Calculated properties

- CdCu6Si [P-6m2]: r2SCAN+rVV10 electronic density of states near the Fermi level (within about 0.2 eV) 0.298 states/eV per atom
- CHf3N3Zr [P3m1]: v2-sregTM electronic density of states near the Fermi level (within about 0.2 eV) 0.248 states/eV per atom
- ordered Ag2PdGa0.5Al0.5 [P-6m2]: AM05 electronic density of states near the Fermi level (within about 0.2 eV) 0.392 states/eV per atom
- GePdNi2Si2 [P4mm]: r2SCAN meta-GGA electronic density of states near the Fermi level (within about 0.2 eV) 0.456 states/eV per atom, direction-averaged ω_p 5.295 eV, intraband plasma energy for polarisation parallel to the basal plane 5.539 eV, c-axis Drude plasma frequency 4.771 eV, directionally averaged resistivity–mean free path product 10.39 10⁻¹⁶ Ω m², basal-plane ρλ 9.378 10⁻¹⁶ Ω m²
- Fe4Al3Si [P4/mmm]: WC electronic density of states near the Fermi level (within about 0.2 eV) 1.009 states/eV per atom, electron spin polarization in an energy window around E_F -43.02 %, max. atomic spin moment m_s 0.649 μB
- L12 Co3Ti [Pm-3m], (001) biaxial strain, ε = +1.5%: r2SCAN meta-GGA (remark: doubtful) electronic density of states near the Fermi level (within about 0.2 eV) 0.785 states/eV per atom, mean magnitude of the group velocity on the Fermi surface 2.855 10⁵ m/s, electron spin polarization in an energy window around E_F -92.18 %, max. atomic spin moment m_s 1.454 μB, total energy per atom referenced to zero strain 1.183 meV/atom, half-trace of the in-plane stress tensor (compression negative) 1.098 GPa
- GaPt2Sc [I4/mmm]: rev-vdW-DF2 electronic density of states near the Fermi level (within about 0.2 eV) 0.366 states/eV per atom, mean magnitude of the group velocity on the Fermi surface 3.025 10⁵ m/s
- AuAgIn3Sn [Pmm2], at 3 GPa: DFT (PBEsol) electronic density of states near the Fermi level (within about 0.2 eV) 0.356 states/eV per atom
- MgIr3 [Imm2], at 12 GPa: SCAN electronic density of states near the Fermi level (within about 0.2 eV) 0.380 states/eV per atom, mean magnitude of the group velocity on the Fermi surface 6.328 10⁵ m/s
- Al5RuTi [P4/mmm]: r2SCAN meta-GGA electronic density of states near the Fermi level (within about 0.2 eV) 0.389 states/eV per atom
- D022 Al3V: r2SCAN meta-GGA electronic density of states near the Fermi level (within about 0.2 eV) 0.214 states/eV per atom, mean magnitude of the group velocity on the Fermi surface 2.030 10⁵ m/s
- SnTi3 [Pmmn], at the lattice parameters of Ti3Al: mBEEF electronic density of states near the Fermi level (within about 0.2 eV) 0.978 states/eV per atom
- Ta5Ru [Cmmm]: DFT (PBEsol) electronic density of states near the Fermi level (within about 0.2 eV) 0.783 states/eV per atom, Voigt–Reuss–Hill shear modulus 75.80 GPa, isotropic Young's modulus in the Voigt–Reuss–Hill (VRH) scheme 204.8 GPa, ν (Hill average) 0.351, isotropic aggregate V_P 4.469 km/s, transverse elastic wave velocity in the polycrystal 2.139 km/s
- MgPtSc [Cmcm]: r2SCAN meta-GGA electronic density of states near the Fermi level (within about 0.2 eV) 0.592 states/eV per atom, direction-averaged ω_p 4.461 eV, directionally averaged resistivity–mean free path product 13.06 10⁻¹⁶ Ω m²
- Cr3Si [Pm-3n], -3.6% biaxial strain in the (001) plane, other dimensions held: DFT (PBEsol) electronic density of states near the Fermi level (within about 0.2 eV) 0.596 states/eV per atom, total energy per atom referenced to zero strain 65.84 meV/atom, half-trace of the in-plane stress tensor (compression negative) -28.88 GPa
- CrNW [P4/nmm]: r2SCAN meta-GGA electronic density of states near the Fermi level (within about 0.2 eV) 0.416 states/eV per atom
- Mo5Ta2Ti [I4/mmm]: WC (remark: doubtful: the average over energy may be far from the value at the Fermi level itself, and can even change the other way) electronic density of states near the Fermi level (within about 0.2 eV) 0.780 states/eV per atom
- Zr2N [P42/mnm]: DFT-LDA electronic density of states near the Fermi level (within about 0.2 eV) 0.542 states/eV per atom
- HfN4WZr2 [P2/m]: HSE06 hybrid DFT electronic density of states near the Fermi level (within about 0.2 eV) 0.228 states/eV per atom
- Hf2NPb [P63/mmc]: r2SCAN meta-GGA electronic density of states near the Fermi level (within about 0.2 eV) 0.400 states/eV per atom
- PtS [R3m]: HSE06 hybrid DFT electronic density of states near the Fermi level (within about 0.2 eV) 0.267 states/eV per atom
- AlFe6Ge [P4/mmm]: BEEF-vdW electronic density of states near the Fermi level (within about 0.2 eV) 0.482 states/eV per atom, electron spin polarization in an energy window around E_F -61.24 %, max. atomic spin moment m_s 2.348 μB
- AsNb [P-6m2]: DFT (PBEsol) electronic density of states near the Fermi level (within about 0.2 eV) 0.197 states/eV per atom, mean magnitude of the group velocity on the Fermi surface 3.349 10⁵ m/s, direction-averaged ω_p 1.972 eV, intraband plasma energy for polarisation parallel to the basal plane 1.626 eV, c-axis Drude plasma frequency 2.526 eV, directionally averaged resistivity–mean free path product 52.67 10⁻¹⁶ Ω m²
- SiTi [P4/mmm]: r2SCAN meta-GGA (remark: doubtful) electronic density of states near the Fermi level (within about 0.2 eV) 0.466 states/eV per atom
- La4Ag2O [I4/mmm]: HSE06 hybrid DFT electronic density of states near the Fermi level (within about 0.2 eV) 0.665 states/eV per atom, Voigt–Reuss–Hill shear modulus 19.54 GPa, isotropic Young's modulus in the Voigt–Reuss–Hill (VRH) scheme 52.83 GPa, elastic stiffness coefficient c11 89.72 GPa, elastic stiffness coefficient c12 36.79 GPa, elastic stiffness coefficient c13 49.11 GPa
- HfNbPtS6 [P3m1]: LDA (VWN) electronic density of states near the Fermi level (within about 0.2 eV) 0.287 states/eV per atom
- Ti4AsSiN2 [P-6m2], on the lattice of Ti4AuSiN2: DFT (PBEsol) electronic density of states near the Fermi level (within about 0.2 eV) 0.563 states/eV per atom
- CuNiSrZn2 [Cmcm]: r2SCAN meta-GGA electronic density of states near the Fermi level (within about 0.2 eV) 0.499 states/eV per atom
- orthorhombic OsB2 [Pmmn], +2% biaxial strain in the (001) plane: r2SCAN meta-GGA electronic density of states near the Fermi level (within about 0.2 eV) 0.192 states/eV per atom, direction-averaged ω_p 4.442 eV, directionally averaged resistivity–mean free path product 16.48 10⁻¹⁶ Ω m², total energy per atom referenced to zero strain 14.81 meV/atom, half-trace of the in-plane stress tensor (compression negative) 12.40 GPa
- Cu2Ir3La [P6/mmm]: optB88-vdW electronic density of states near the Fermi level (within about 0.2 eV) 0.802 states/eV per atom
- MgTiZn6 [P4/mmm]: DFT (PBEsol) electronic density of states near the Fermi level (within about 0.2 eV) 0.603 states/eV per atom, Voigt–Reuss–Hill shear modulus 35.30 GPa, isotropic Young's modulus in the Voigt–Reuss–Hill (VRH) scheme 93.48 GPa, elastic stiffness coefficient c11 128.1 GPa, elastic stiffness coefficient c12 59.73 GPa, elastic stiffness coefficient c13 79.77 GPa
- body-centered tetragonal In, under uniaxial strain of -0.8% in the [110] direction: HSE06 hybrid DFT electronic density of states near the Fermi level (within about 0.2 eV) 0.371 states/eV per atom, mean magnitude of the group velocity on the Fermi surface 17.97 10⁵ m/s